First-principles data

Ru_Al at the Al-terminated θ-CuAl2(001)/O-terminated α-quartz SiO2(0001) coincidence interface, solute on the most compressed Al site, one per 1.08 nm², 3:5 cell match, 15° rotation, SiO2 strain 3.5% and -0.4% | r2SCAN meta-GGA (remark: not checked against measurements; an idealized interface, with no sites tried inside the SiO2; the partner has distorted; a lower, rearranged form isn't counted; may depend strongly on the coverage) | solute segregation energy, referenced to a substitutional site in bulk CuAl2 (negative values favour segregation) -0.72 eV